Task: estimate the HISS result for the GaCoRhFe (110) surface in F-43m (d_slab = 4.1 Å) (remark: doubtful: the cells may be in different spin or electronic states, so their differences needn't come from the stated change).
Answer: near-Fermi-level density of states (DOS, window half-width ≈ 0.2 eV) 0.330 states/eV per atom, degree of spin polarisation around EF 7.22 % and largest atomic spin magnetic moment 3.464 Bohr magnetons

Q: What does DFT-HSE06 give for substitutional Co on the Mn site in MnLi2Br5 in Cm (1 out of 4)?
A: The calculated widest gap in the density of states around EF is 1.312 eV, the calculated energy separation between the highest filled and lowest empty states is 1.312 eV, the total magnetic moment per cell is 2 Bohr magnetons and the largest atomic spin magnetic moment is 4.015 Bohr magnetons.

Task: estimate the PET-OMat-S (machine-learned potential) result for NbV2Ga2 in C2/m.
Answer: V/N 15.2 Å³ per atom

Q: What does rev-vdW-DF2 give for the AuScBa (100) surface in P4/nmm (d_slab = 14.5 Å) (remark: doubtful: it includes the strain energy of another functional's geometry)?
A: The surface formation energy is 0.82 J/m2.

Task: estimate the rVV10 result for a nanosheet of BiTeSe4 in P-1 (2 layers thick) (remark: doubtful: the cells may differ in a second way, such as a distortion that only some of them made, so their differences needn't come from the stated change).
Answer: cleaving energy 0.47 J/m2

Q: What does DFT-PBEsol give for a neutral Mn antisite on the Zr site (site 1 of 2) in MnTiZr2S6 in R3 (30 atoms/cell)?
A: The near-Fermi-level density of states (DOS, window half-width ≈ 0.4 eV) is 0.507 states/eV per atom, the degree of spin polarisation around EF is -16.33 %, the total magnetic moment per cell is 15.7 Bohr magnetons and the largest atomic spin magnetic moment is 3.766 Bohr magnetons.

Q: What does DFT-HSE06 give for a neutral vacancy on the Nb sublattice (site 1 of 4) in Nb4Ta2C3 in Cm (27-atom simulation cell, with respect to the elemental phases) (remark: doubtful: it includes the strain energy of another functional's geometry)?
A: The formation enthalpy is 5.52 eV.

Q: What does DFT (LDA) give for Ni2CuTi5 in I4/mmm (remark: doubtful: the average over energy may be far from the value at the Fermi level itself, and can even change the other way)?
A: The near-Fermi-level density of states (DOS, window half-width ≈ 0.4 eV) is 1.434 states/eV per atom.

Q: What does DFT-r2SCAN give for a neutral P antisite on the Cu site in Cu4LaAsP2 in P4/nmm (32 atoms/cell)?
A: The average outward relaxation of the first-neighbor shell around the defect is 0.119 angstrom and the max. displacement of host atoms is 0.370 angstrom.

Q: What does MVS give for substitutional As on the N site in Zr4BN2 in P2_1/m (1 out of 8)?
A: The near-Fermi-level density of states (DOS, window half-width ≈ 0.4 eV) is 0.397 states/eV per atom.

Task: estimate the DFT-r2SCAN result for substitutional S on the Cl site in PtFr2Cl6 in Fm-3m (1 out of 24).
Answer: a-axis length 10.49 angstrom, average distance from the impurity site to its closest neighbour 2.271 angstrom and ΔV/V (per-atom volumes) 0.089 %

Task: estimate the DFT-HSE06 result for NiSiO3 in C2/c.
Answer: net magnetization 0.40 μB per atom